DFT results

[Stillinger-Weber (force field)] Zn6S3Se2Te (space group P-4m2): elastic constant C44 = 42.07 GPa, Poisson's ratio (Hill average) = 0.326, longitudinal speed of sound in a polycrystal = 5.348 km/s, transverse speed of sound in a polycrystal = 2.720 km/s, elastic Debye temperature = 321.4 K
[SevenNet-0 (machine-learned potential)] Hf2Zr2CN3 (space group P4/mmm): elastic constant C44 = 90.98 GPa, Poisson's ratio (Hill average) = 0.305, longitudinal speed of sound in a polycrystal = 6.338 km/s, transverse speed of sound in a polycrystal = 3.358 km/s, elastic Debye temperature = 485.2 K
[PET-OMat-S (machine-learned potential)] Zn3Cd3S2Se4 (space group No. 156): elastic constant C44 = 18.40 GPa, Poisson's ratio (Hill average) = 0.325, longitudinal speed of sound in a polycrystal = 3.981 km/s, transverse speed of sound in a polycrystal = 2.028 km/s, elastic Debye temperature = 229.9 K
[PET-MAD-S 1.6 (machine-learned potential)] Nb2TaSi3C6 (space group No. 156): elastic constant C44 = 73.82 GPa, Poisson's ratio (Hill average) = 0.278, longitudinal speed of sound in a polycrystal = 7.634 km/s, transverse speed of sound in a polycrystal = 4.231 km/s, elastic Debye temperature = 608.7 K
[GFN1-xTB (tight binding)] Al2In3P5 (space group No. 119): elastic constant C44 = 35.92 GPa, Poisson's ratio (Hill average) = 0.323, Vickers hardness (empirical estimate) = 4.229 GPa, longitudinal speed of sound in a polycrystal = 5.334 km/s, transverse speed of sound in a polycrystal = 2.726 km/s, elastic Debye temperature = 313.6 K
[PBEsol] AgIr2Sc3 (space group No. 123): elastic constant C44 = 66.76 GPa, Poisson's ratio (Hill average) = 0.322, longitudinal speed of sound in a polycrystal = 4.531 km/s, transverse speed of sound in a polycrystal = 2.320 km/s, elastic Debye temperature = 299.3 K
[MACE-MPA-0 (machine-learned potential)] Mg5SSe4 (space group No. 139): elastic constant C44 = 44.65 GPa, Poisson's ratio (Hill average) = 0.222, longitudinal speed of sound in a polycrystal = 5.580 km/s, transverse speed of sound in a polycrystal = 3.335 km/s, elastic Debye temperature = 403.2 K
[PET-OMat-S (machine-learned potential)] CuNa3Cl4 (space group No. 121): elastic constant C44 = 6.34 GPa, Poisson's ratio (Hill average) = 0.438, longitudinal speed of sound in a polycrystal = 3.561 km/s, transverse speed of sound in a polycrystal = 1.180 km/s, elastic Debye temperature = 133.0 K